DFT results

[DFT-PBEsol] As1 Ga2 In1 Sb2 (Imm2), (010) face, d_slab = 12.9 Å: IP = 4.6 eV
[TASK] SrCl4 (P-1), (100) surface, 10.2 Å film: IP = 7.8 eV
[EV93] BaCaAsF, (101) film, about 8 Å thick (on the ordered crystal's own axes), with Cd for the outermost Ca: IP = 3.7 eV
[DFT (LDA)] Pb2Cd2SnSe5 (R-3m), (11-20) surface, 4.2 Å film: IP = 5.0 eV
[DFT-r2SCAN] Br2 Lu1 S2 Sc1, neutral antisite Lu on the Sc sublattice in a sheet, 36 atoms/cell (remark: doubtful): IP = 7.0 eV
[DFT-PBEsol] Cs2SrZn2S4 (C2/m), (010) surface, 8.1 Å film: IP = 4.2 eV
[DFT-PBEsol] ordered Ga1.5Al0.5NP (R3m), (11-20) face, d_slab = 5.3 Å: IP = 5.2 eV
[rVV10] Se10 Sn3 Zr2 (C2/m), two-dimensional crystal, 2-layer: IP = 6.0 eV
[DFT-HSE06] ordered In0.75Ga0.25P0.5Sb0.5 (R3m), (11-20) face, d_slab = 10.8 Å: IP = 5.2 eV
[HSE06@PBE] monoclinic ZrO2, (001) face, d_slab = 7.8 Å: IP = 8.4 eV
[HSEsol] In3Al2N4As (R3m), (11-20) surface, 7.0 Å film: IP = 5.3 eV
[HSEsol] Ga2 O7 Si2 (P21/c), (010) face, d_slab = 14.1 Å: IP = 9.0 eV
[DFT-r2SCAN] Hg3 S1 Te2 (Cmc21), (100) face, d_slab = 13.4 Å: IP = 5.3 eV
[DFT-HSE06] Al2GeSe (I-42d), (110) surface, 4.1 Å film: IP = 5.5 eV
[mTASK] half-Heusler ZrPdGe, (110) face, d_slab = 4.3 Å: IP = 3.5 eV
[HSE12] Ba4SbBr5 (C2/m), (110) surface, 9.5 Å film: IP = 4.3 eV